Within r2SCAN+D4, HgMg3Zn2S4Se2 [Cm, #8] (remark: doubtful: it includes the strain energy of another functional's geometry) is found to have an enthalpy of mixing ΔH_mix from the Cm end members HgZn5S4Se2 and HgMg5S4Se2 of 12.87 meV atom⁻¹.